Calculated properties

mBEEF run on NbS8Ta2W (space group P-6m2, No. 187), point defect Nb_Ta^{0}, 36-site supercell finished: density of states within about 0.4 eV of the Fermi energy = 0.494 states/eV per atom
r2SCAN meta-GGA run on Au2BaCa2 (space group I4/mmm, No. 139), (100) surface, 7.2 Å slab finished: work function Φ = 2.77 eV
r2SCAN meta-GGA run on CuFePt (space group Imm2, No. 44), (010) surface, 9.1 Å slab finished: work function Φ = 4.58 eV
DFT-LDA run on COTi4 (space group I41md, No. 109), (110) surface, 7.4 Å slab (remark: doubtful: it includes the strain energy of another functional's geometry) finished: surface energy γ = 3.24 J m-2
GGA-PBEsol run on IrMgP (space group Pnma, No. 62), point defect Zn_Mg, 1 out of 8 finished: substitution energy = 1.26 eV
r²SCAN+SOC run on Zr4AuN3 (space group P63/mmc) finished: density of states within about 0.4 eV of the Fermi energy = 0.382 states/eV per atom
GGA-PBEsol run on CsPrTe3Zn (space group Cmcm, No. 63) finished: density of states within about 0.4 eV of the Fermi energy = 0.942 states/eV per atom, DOS spin polarization near E_F = 99.91 %, largest atomic spin magnetic moment = 2.086 Bohr magnetons
GW (G0W0 from HSE06) run on BaBr2H (space group P2/m, No. 10) finished: calculated band gap E_g = 7.17 eV
MS-PBEl run on AlN2W (space group P3m1, No. 156), (11-20) surface, 4.5 Å slab finished: ionization potential (IP) = 3.41 eV
HSE06+D3 run on HfSSe (space group Cm) finished: avg. interlayer spacing = 6.208 Å
r²SCAN+rVV10 run on CoCu3Al4 (space group P4/mmm) finished: density of states within about 0.2 eV of the Fermi energy = 0.198 states/eV per atom, DOS spin polarization near E_F = 14.95 %, largest atomic spin magnetic moment = 0.841 Bohr magnetons
r²SCAN-L run on Al2Pd (space group Fm-3m, No. 225), point defect Pb_Al, x_Pb = 6.25% finished: density of states within about 0.4 eV of the Fermi energy = 0.391 states/eV per atom